Calculated properties

Mg2ZnSiO5 (Cmme) | SevenNet-l3i5 (machine-learned potential) | formation energy from the elements: -2.42 eV per atom
fluorite-type lutetium dihydride, (111) surface plane, 11.6-Å-thick slab | r2SCAN+D3(BJ) (remark: doubtful: it includes the strain energy of another functional's geometry) | γ_surf: 1.15 J m⁻²
VMoS₄ (P-6m2, hexagonal), point defect As_S (next to 3 V), 6.25% As substitution | PBE+D3(BJ) | N(E) within ~0.4 eV of EF: 0.376 states/eV per atom | DOS spin polarization near EF: -6.49 % | total magnetic moment per cell: 2.876 μB | maximum local spin moment: 0.651 μB
ordered Ni₂Ge₀.₅Si₀.₅ (Pmn2₁, orthorhombic), (100) surface plane, 3.7-Å-thick slab | LDA | work function Φ: 4.85 eV
dhcp La (P63/mmc) | WC | N(E) within ~0.2 eV of EF: 1.667 states/eV per atom
WGeSi (I4mm, tetragonal), (110) surface plane, 9.3-Å-thick slab | RPBE | N(E) within ~0.2 eV of EF: 0.597 states/eV per atom
TiMg₂SiO₆ (R3, rhombohedral), point defect Mg_Ti⁰, relative to the pure elements, supercell of 40 atoms | PBE | defect formation energy: 6.21 eV
AlNiMnSi (F-43m, cubic) | PBE | average volume per atom: 11.4 Å³ per atom
SnTiO₄ (Cmmm, orthorhombic), (100) surface plane, 10.0-Å-thick slab | PBE | electron affinity (EA): 6.46 eV
NiCo₅Fe₆ (Cmmm, orthorhombic), (010) surface plane, 5.9-Å-thick slab | r2SCAN | γ_surf: 2.62 J m⁻²
3R-molybdenum(IV) sulfide, nanosheet, 2 ML | GLLB-SC | calculated lowest direct band-gap energy E_dir: 2.139 eV
B2 RuTi | PBE | N(E) within ~0.4 eV of EF: 0.299 states/eV per atom